Q: What does r²SCAN+rVV10 give for a restructured amorphous Ta2O5 surface bearing OH groups following uptake of 1.6 HF per nm² (A = 1.27 nm² per surface cell) (remark: from a provisional projection; one patch of a glass that a learned potential made)?
A: The mean ICOHP of the intact back bonds to Ta before the modification (surface O bonded to 1 H of the added atoms) is -6.59 eV and the mean ICOHP of the intact back bonds to Ta after the modification (surface O bonded to 1 H of the added atoms) is -4.23 eV.